orthorhombic ordered PdGe0.5Si0.5(100) (Pmn2_1), 3.5-Å-thick slab / DFT-PBEsol / calculated band gap: 0.0 eV
hexagonal BaPt5 (P6/mmm), Zn substituting for Pt (6-fold site), 10% Zn-doped / AM05 (remark: doubtful: the average over energy may be far from the value at the Fermi level itself, and can even change the other way) / density of electronic states g(E) within roughly 0.4 eV on either side of the Fermi level: 0.667 states/eV per atom